SnGe$_{4}$SiN$_{8}$ (R3m)
functional: PET-OMAD-S (machine-learned potential)
remark: without LO-TO splitting
top zone-centre optical mode: 905 cm⁻¹

SnSiGe (Cm), +1.6% biaxial strain in the (100) plane, other dimensions held
functional: GFN1-xTB (tight binding)
remark: without LO-TO splitting
top zone-centre optical mode: 357 cm⁻¹